Computed values

At the PBEsol on HSE06 geometries level, Mg on Si's site next to interstitial O in 4H-SiC (P63mc) (4H polytype, charge +1, spin 1/2, on the quasi-cubic site of Si, about C1 symmetry, nucleus: C with 4 Si at 1.87 to 1.90 Å, 2.85 Å from the atom with the most spin) shows an isotropic HFCC for ¹³C of 7.60 MHz, a dipolar part of the ¹³C hyperfine interaction, (A∥ − A_iso)/2 of 6.24 MHz and a Voronoi spin population of the atom of 0.058 electrons.

According to HSE06-D3(BJ)//r²SCAN+rVV10, the reaction O-H* + SiH(NMe2)3 → O-SiH(NMe2)2* + HNMe2 (first ligand exchange) on hydroxylated wurtzite ZnO(0001), with 5.6 bridging OH per nm² (1.08 nm² cell) (remark: not checked against measurements; a more strongly bound state lies off this path; the polar slab has an unscreened field) has a reactant adsorption energy (negative if bound) of -1.36 eV.

According to binary-encounter-Bethe (BEB) theory on G0W0 levels//ωB97X-D3(BJ), gaseous GaCl2(OH) (name: dichloro(hydroxo)gallium) (remark: not checked against measurements) has a total electron ionization cross section at 200 eV of 8.82 Å², a total electron ionization cross section at 500 eV of 5.49 Å² and a total electron ionization cross section at 1000 eV of 3.44 Å².

According to r²SCAN on r²SCAN+rVV10 geometries, the reaction Se-Se + H2O → Se-OH + H-Se of one molecule with one Se-Se bond in vitreous As₂Se₃ (one bond, 2.36 Å, low-TS site, attacked Se: 1 Se, 1 As, leaving Se: 1 Se, 1 As, at 99° to the bond) (remark: not checked against measurements; a learned potential made the glass) has a pre-reactive complex energy relative to the separated reactants (free molecule and empty glass) of -0.01 eV.

At the HISS level, one H atom captured in an O vacancy in a-InGaMgO_x (In:Ga:Mg = 1:1:1) (site average) (remark: a learned potential made the glass; not checked against measurements; some of its traps are shallow in r2SCAN, and may ionise in a larger cell) shows a (+/-) CTL below the CBM of -0.01 eV and a CTL (+1/-1) depth from the CBM, including any downhill hop at each charge of -0.11 eV.

According to G0W0@ωB97X-D3(BJ)//ωB97X-D3(BJ), gaseous BCl(NEt2) (name: chloro(diethylamido)boron) (remark: not checked against measurements) has an ionisation energy of occupied level 7, counted from the highest, degenerate levels grouped of 13.5 eV, an ionisation energy of occupied level 8, counted from the highest, degenerate levels grouped of 13.5 eV, an ionisation energy of occupied level 9, counted from the highest, degenerate levels grouped of 13.9 eV, an ionisation energy of occupied level 10, counted from the highest, degenerate levels grouped of 14.5 eV, an ionisation energy of occupied level 11, counted from the highest, degenerate levels grouped of 14.8 eV and an ionisation energy of occupied level 12, counted from the highest, degenerate levels grouped of 15.3 eV.

According to PBEsol on rescaled r²SCAN geometries, an isolated 0.64 nm thick (112̄0) slab of Al₃Ir intermetallic (P6₃/mmc) (thickness of 3 atomic planes) (remark: not checked against measurements) has a formation energy per atom relative to the parent bulk crystal at 0 K of 0.444 eV per atom and an excess energy per unit nominal surface area at 0 K of 1.49 J m⁻².

At the HSE06 level, a pair made of zinc replacing gallium and hafnium replacing gallium in monoclinic gallium sesquioxide (charge +1, spin 1/2, on the Ga site with 4 O at a mean 1.84 Å and the Ga site with 6 O at a mean 2.00 Å, about C1 symmetry, nucleus: Hf with 6 O at 1.97 to 2.18 Å, part of the defect, 4.7 Å from the atom with the most spin) (remark: the isotropic part lacks core polarization) shows an A_iso(¹⁷⁷Hf) of 0.02 MHz and a ¹⁷⁷Hf dipolar HFC A_dip (A∥ = A_iso + 2A_dip) of 0.08 MHz.